DFT results

r²SCAN predicts that Nb6MoIr (No. 38) has a density of states at the Fermi level of 0.51 per eV per atom.
r²SCAN predicts that CoS2 (C2/m) has an avg. Bader charge (Co) of 0.74 e and an avg. Bader charge (S) of -0.37 e.
r2SCAN+U predicts that Ra2AmWO6 (No. 225) has a volume magnetization μ0M of 0.51 T and a spin polarization ratio at the Fermi level of 100 %.
r2SCAN+U+rVV10 predicts that KNiBr3 (No. 62) has a volume of 26.0 A^3/atom.
r2SCAN+rVV10 gives FrAuBr2Cl (No. 139) an Au 5d orbital occupancy per atom of 9.4, a mean energy of the filled gold 5d states measured from the valence band edge of -3.43 eV, a Br 4p orbital occupancy per atom of 5.4, a mean energy of the filled bromine 4p states measured from the valence band edge of -2.38 eV, a Cl 3p orbital occupancy per atom of 5.6 and a mean energy of the filled chlorine 3p states measured from the valence band edge of -2.57 eV.
r²SCAN gives NaFeTiTe3 (No. 2) an energy separation to the next valence band of the same spin of 0.01 eV.
r2SCAN+U predicts that Cu3Mn(PO4)4 (No. 6) has an average atomic basin volume of copper from Bader analysis of 8.3 Å³, an average atomic basin volume of manganese from Bader analysis of 7.1 Å³, an average atomic basin volume of phosphorus from Bader analysis of 2.8 Å³ and an average atomic basin volume of oxygen from Bader analysis of 13.4 Å³.
r²SCAN predicts that Au6ZnBi (No. 123) has a Bi 6p orbital occupancy per atom of 3.4 and a Bi 6p-band center vs. EF (occupied states) of -3.85 eV.
r²SCAN gives KNaTlF5 (No. 15) a hull distance of 54 meV/atom, a cohesive energy of 3.56 eV/atom, a crystallographic density Dx of 4.22 g/cm^3 and a spin-orbit-corrected formation energy per atom of -2.494 eV/atom.
HSE gives TlRhO2 (No. 11) a theoretical E_gap of 0.96 eV.
r²SCAN gives RbTaTeO6 (No. 163) an avg. Bader charge (Rb) of 0.91 e, an avg. Bader charge (Ta) of 3.01 e, an avg. Bader charge (Te) of 3.42 e and an avg. Bader charge (O) of -1.22 e.
r2SCAN+U predicts that LiGaNpCl6 (No. 102) has a hull distance of 200 meV/atom and a crystallographic density Dx of 3.45 g/cm^3.
r²SCAN predicts that Ag5Cu2F12 (No. 12) has a modulus of elasticity in shear of 14.8 GPa, a Young's modulus of 41.3 GPa, a Poisson's ratio (μ) of 0.40, a crystallographic density Dx of 5.74 g/cm^3, a bulk modulus of elasticity of 62.5 GPa and a universal elastic anisotropy index of 1.6.
r²SCAN gives DyReB4 (No. 55) an interband part of Im ε(ω) at a photon energy of 3 eV of 13 and an interband part of Im ε(ω) at a photon energy of 5 eV of 11.
r2SCAN+U gives BaTi11O20 (No. 2) a density of states effective mass for electrons of 7.3 mₑ, an effective density of states in the conduction band at 300 K of 4.9e+20 cm⁻³, an energy of the next same-spin conduction band above the lowest conduction band of 0.01 eV, a mdh* of 12 mₑ, an effective density of states in the valence band at 300 K of 9.9e+20 cm⁻³ and an energy separation to the next valence band of the same spin of 0.06 eV.
r²SCAN gives La2Pt3Ga6 (No. 189) a N(EF) including spin-orbit coupling of 0.50 per eV per atom.